Simulation summary

As vacancy near the pseudomorphic In0.5Ga0.5As/InP(001) interface, 6.6 Å deep in In0.5Ga0.5As from interface 1, site coordinated by 2 Ga and 2 In | HSE06 (remark: one site in one model; one charge is only metastable; not converged with the cell's size; this method missed its lab check; includes rebonding) | vertical level above valence band of In0.5Ga0.5As (charge -2 to -1) 0.68 eV | relaxation energy after the vertical transition (charge -2 to -1) 0.48 eV | mass-weighted displacement ΔQ between the charge states (-1/-2) 8.7 amu^½ Å